PBEsol gives Mo substituting for Ta in WC-type TaC (space group P-6m2) (1 in 18) (remark: doubtful: it includes the strain energy of another functional's geometry) a substitutional energy of 0.07 eV.